| Formula | Space group | Method | Remark | ΔE_mix vs. Fm-3m Ca₆GeO₈ and Fm-3m Sr₆GeO₈ [meV/atom] |
|---|---|---|---|---|
| Ca₄GeO₈Sr₂ | I4/mmm, #139 | HSE06 | doubtful: it includes the strain energy of another functional's geometry | 35.40 |